Computed values

Formula  Symmetry  System  Method  Surface formation energy [J m⁻²]
LaZn3As3  Pnma, #62  (100)-oriented surface, another cut  r²SCAN+D4  0.6
fcc praseodymium  Fm-3m, #225  (331)-oriented surface  r2SCAN  0.9